Simulation summary

With HISS, we obtain for a regular Si-Si bond with added N near the interface of SiO₂ on Si₀.₅Ge₀.₅(001) strained to Si (located in Si₀.₅Ge₀.₅, interface 1 at a distance of 1.6 Å) (remark: one site in one model; shallow levels aren't counted; the defect moves or rebonds away from this site; its rebonding leaves an atom further out short of a bond) a stable charge with the Fermi level at the VBM of Si0.5Ge0.5 of 1 e and a stable charge with the Fermi level at the CBM of Si0.5Ge0.5 of -1 e.